Calculated properties

[PBEsol on r²SCAN geometries] Ti2AlN in P63/mmc, Na_i (remark: not checked against measurements): solution energy (against bulk Na) = 4.89 eV
[r²SCAN+rVV10 on r²SCAN geometries] interstitial La atom in low-density a-SiO2, charge 0 e, most stable site in each amorphous cell, cell-averaged (remark: not checked against measurements; the glass is a bond-switching model): solution energy (against bulk La) = 0.23 eV, solution energy (against a free La atom) = -3.98 eV
[PBEsol on r²SCAN geometries] V2AlC in P63/mmc, Re on Al's site (remark: not checked against measurements): solution energy (against bulk Re and bulk Al) = 1.06 eV
[optB86b-vdW on r²SCAN geometries] NbN in P-6m2, Re_Nb, Δμi ≤ 0 and vacancy E_f ≥ 0 as the only bounds on the rich limits, no limits from other compounds (remark: not checked against measurements): solution energy (Nb-rich, Re from bulk Re) = 2.74 eV, solution energy (N-rich, Re from bulk Re) = 0.07 eV
[PBE0-D3(BJ) on r²SCAN+rVV10 geometries] vitreous Hf2Si2O5N2, one H2O molecule, lowest-energy site in one cell, centered 2.45 Å from the nearest atom of the pristine glass, shortest contact H–O 1.98 Å (remark: not checked against measurements; a learned potential made the glass; for the intact gas, which may also react with the glass): solution energy (from the free gas, negative if bound) = -1.17 eV
[PBEsol on r²SCAN geometries] RuSi in Pm-3m, Au on Ru's site, rich limits set by the pure elements or spontaneous vacancies, ignoring other compounds (remark: not checked against measurements; may not be converged with the cell's size): solution energy (Ru-rich, Au from bulk Au) = 2.99 eV, solution energy (Si-rich, Au from bulk Au) = 2.07 eV
[optB86b-vdW on r²SCAN geometries] Ta4N5 in I4/m, In_N, most stable of the symmetry-inequivalent sites (remark: not checked against measurements): solution energy (against bulk In and N2) = 6.18 eV
[r²SCAN on r²SCAN+rVV10 geometries] vitreous GeS2, one HCl molecule, lowest-energy site in one cell, centered 2.92 Å from the nearest atom of the pristine glass, shortest contact H–S 2.12 Å (remark: not checked against measurements; a learned potential made the glass; for the intact gas, which may also react with the glass): solution energy (from the free gas, negative if bound) = -0.10 eV
[r²SCAN+rVV10 on rescaled r²SCAN geometries] Ni2Si in Pnma, B at a vacancy trap on the Ni sublattice, the lowest of the inequivalent Ni sites, B next to 8 Ni, one Si atom moved from its own site to a site of Ni, including the vacancy's formation, B taken from α-rhombohedral B, removed Ni referred to the pure element (remark: not checked against measurements): solution energy (without zero-point energy) = 2.58 eV
[PBEsol on r²SCAN geometries] extra Au atom in fluorosilicate glass (SiOF) with 7% F, charge +3, Fermi level at the gap centre, ⟨lowest-energy site⟩ averaged over the simulation cells (remark: not checked against measurements; the glass is a bond-switching model; charge or spin leaves the guest in some cells; an electronic state is unsure): solution energy (against bulk Au) = 11.69 eV, solution energy (against a free Au atom) = 7.96 eV
[PBEsol on r²SCAN geometries] IrSi in Pnma, Nb_Ir, Δμi ≤ 0 and vacancy E_f ≥ 0 as the only bounds on the rich limits, no limits from other compounds (remark: not checked against measurements): solution energy (Ir-rich, Nb from bulk Nb) = 0.84 eV, solution energy (Si-rich, Nb from bulk Nb) = -0.61 eV
[RPBE on r²SCAN geometries] TiN in Fm-3m, La on Ti's site (remark: not checked against measurements): solution energy (against bulk La and bulk Ti) = 4.41 eV
[RPBE on rescaled r²SCAN geometries] NbC in Fm-3m, B trapped at a vacancy of C, B next to 6 Nb, including the vacancy's formation, B taken from α-rhombohedral B, removed C referred to the pure element (remark: not checked against measurements; the defect's cell may have distorted, which slightly raises its energy): solution energy (without zero-point energy) = 0.15 eV
[optB86b-vdW on r²SCAN geometries] ScAl in Pm-3m, Y_Al (remark: not checked against measurements): solution energy (against bulk Y and bulk Al) = 1.65 eV
[optB86b-vdW on r²SCAN geometries] TiAl3 in I4/mmm, Cd_Ti, Δμi ≤ 0 and vacancy E_f ≥ 0 as the only bounds on the rich limits, no limits from other compounds (remark: not checked against measurements): solution energy (Ti-rich, Cd from bulk Cd) = 2.69 eV, solution energy (Al-rich, Cd from bulk Cd) = 1.08 eV
[optB86b-vdW on r²SCAN geometries] Mo3Si in Pm-3n, Zr_Mo, Δμi ≤ 0 and vacancy E_f ≥ 0 as the only bounds on the rich limits, no limits from other compounds (remark: not checked against measurements): solution energy (Mo-rich, Zr from bulk Zr) = -0.15 eV, solution energy (Si-rich, Zr from bulk Zr) = -0.55 eV
[PBEsol on r²SCAN geometries] Ir interstitial in a-GeS2, charge 0 e, most stable site in each amorphous cell, cell-averaged (remark: not checked against measurements; a learned potential made the glass; the guest binds to a flaw of the glass in some cells): solution energy (against bulk Ir) = -0.17 eV, solution energy (against a free Ir atom) = -8.54 eV
[optB86b-vdW on r²SCAN geometries] Ru2Al3 in I4/mmm, W_Ru, Δμi ≤ 0 and vacancy E_f ≥ 0 as the only bounds on the rich limits, no limits from other compounds (remark: not checked against measurements): solution energy (Ru-rich, W from bulk W) = 2.37 eV, solution energy (Al-rich, W from bulk W) = 0.70 eV
[optB86b-vdW on r²SCAN geometries] RhAl in Pm-3m, Ir on Rh's site, rich limits set by the pure elements or spontaneous vacancies, ignoring other compounds (remark: not checked against measurements): solution energy (Rh-rich, Ir from bulk Ir) = 0.15 eV, solution energy (Al-rich, Ir from bulk Ir) = -1.58 eV
[r²SCAN] HfN in Fm-3m, I_i, most stable configuration, I on the site of a displaced N atom, 6 Hf and 12 N neighboring I, host N left off lattice positions, I from HI with H2 evolution (remark: not checked against measurements; the lowest interstitial has a host atom off its site, which may take a high barrier to reach; the small cell strains the interstitial, raising its energy): solution energy (without zero-point energy) = 14.26 eV, solution energy (with zero-point energy) = 14.29 eV
[optB86b-vdW on r²SCAN geometries] TaB2 in P6/mmm, Fe_i (remark: not checked against measurements; it pushes an atom of B off its site): solution energy (against bulk Fe) = 4.25 eV
[PBEsol on r²SCAN geometries] MoP in P-6m2, In_P, Δμi ≤ 0 and vacancy E_f ≥ 0 as the only bounds on the rich limits, no limits from other compounds (remark: not checked against measurements): solution energy (Mo-rich, In from bulk In) = 2.09 eV, solution energy (P-rich, In from bulk In) = 3.61 eV
[PBEsol on r²SCAN geometries] Mo3Al in Pm-3n, Cu on Al's site, rich limits set by the pure elements or spontaneous vacancies, ignoring other compounds (remark: not checked against measurements): solution energy (Mo-rich, Cu from bulk Cu) = 0.38 eV, solution energy (Al-rich, Cu from bulk Cu) = 1.34 eV
[PBEsol on r²SCAN geometries] Ni3Si in Pm-3m, Mo_i (remark: not checked against measurements; it pushes an atom of Ni off its site): solution energy (against bulk Mo) = 4.89 eV
[r²SCAN] one Ge interstitial in phosphorus-doped silica glass with one P per eight Si, charge 0 e, most stable site in each amorphous cell, cell-averaged (remark: not checked against measurements; the glass is a bond-switching model): solution energy (against bulk Ge) = 1.66 eV, solution energy (against a free Ge atom) = -2.22 eV
[PBEsol on rescaled r²SCAN geometries] WC in P-6m2, N at a vacancy trap on the C sublattice, N coordinated by 6 W and 2 C, vacancy formation energy included, N from NH3 releasing H2, removed C referenced to elemental C (remark: not checked against measurements): solution energy (without zero-point energy) = -0.03 eV, solution energy (with zero-point energy from r2SCAN) = -0.44 eV
[r²SCAN] RhSi in Pnma, Hf_Rh (remark: not checked against measurements; may not be converged with the cell's size): solution energy (against bulk Hf and bulk Rh) = 1.58 eV
[rev-vdW-DF2 on r²SCAN+rVV10 geometries] organosilicate glass (SiCOH) with one methyl group to each Si (modelled as Si22C22O33H66), one NO molecule, at one cell's lowest site, centred 1.07 Å from the nearest atom of the undisturbed glass, closest contact O to H 2.72 Å (remark: not checked against measurements; the glass is a bond-switching model; the search can miss sites where the gas takes an electron or reacts): solution energy (from the free gas, negative if bound) = -0.20 eV
[r²SCAN] Pt interstitial in a-Ru72B28, largest interstitial voids as initial sites, relaxed, arithmetic mean over sites (remark: not checked against measurements; a learned potential made the glass): solution energy (against bulk Pt) = 0.80 eV
[r²SCAN] TiAlN2 in I41/amd, B at a vacancy trap on the Ti sublattice, B–N coordination 3, one Al shifted from its own site onto the Ti sublattice, vacancy formation included, chemical potentials from α-rhombohedral B and the pure element for the removed Ti (remark: not checked against measurements): solution energy (without zero-point energy) = 4.00 eV
[r²SCAN] Bi interstitial in a-Mo2C, largest interstitial voids as initial sites, relaxed, arithmetic mean over sites (remark: not checked against measurements; a learned potential made the glass): solution energy (against bulk Bi) = 3.41 eV
[r²SCAN+rVV10 on rescaled r²SCAN geometries] VSi2 in P6222, P at a vacancy trap on the V sublattice, P with 8 Si and 4 V neighbors, one Si having left its site to become an antisite on the V sublattice, including vacancy formation, P and V chemical potentials from gaseous P2 and pure V (remark: not checked against measurements): solution energy (without zero-point energy) = 3.25 eV, solution energy (with zero-point energy from r2SCAN) = 3.29 eV